Simulation summary

thallium hafnium bromide [C2/m]
functional: HSE06
calculated direct gap E_g,dir: 4.187 eV

Ca3AlO [Pm-3m], uniaxially strained by -1% along [110]
functional: SOGGA
remark: doubtful: the k-mesh, or the interpolation on it, may be too coarse; without LO-TO splitting
maximum zone-center phonon frequency (no LO-TO splitting): 293 1/cm